Computed values

PBEsol gives Y$_2$Zn$_2$In (space group P4/mbm, No. 127) a formation energy of -0.47 eV atom⁻¹.